DFT results

diamond (C), substitutional Ca (Ca_C), +2 charge state with 2 unpaired e⁻ / r2SCAN (remark: rough, as its spin state depends on the k-points) / Ca displacement from the ideal lattice site: 0.04 angstrom